First-principles data

formula  symmetry  method  remark  E_mix (ref. InAl₃Sb₄ and InAl₃As₄, both Cm) [meV per atom]
InAl3SbAs3  P1  r2SCANh  doubtful: it includes the strain energy of another functional's geometry  24.13